{"formula": "HfPt2", "sg": "I4/mmm", "xc": "PET-MAD-S 1.6 (machine-learned potential)", "lowest optical phonon at the zone centre (negative if imaginary) [cm⁻¹]": 84.20}
{"formula": "TiPtS2Se2", "sg": "P-3m1", "case": "6 GPa", "xc": "r2SCAN+D3(BJ)", "lowest optical phonon at the zone centre (negative if imaginary) [cm⁻¹]": 54.69}
{"formula": "ordered BeSn0.5Ge0.5P2", "sg": "I-4", "case": "-1% (001) biaxial strain", "xc": "PET-OMat-S+D3(BJ) (machine-learned potential)", "lowest optical phonon at the zone centre (negative if imaginary) [cm⁻¹]": 113.1}
{"formula": "Ba2Sc2O5", "sg": "C2/m", "xc": "SevenNet-l3i5 (machine-learned potential)", "lowest optical phonon at the zone centre (negative if imaginary) [cm⁻¹]": 78.56}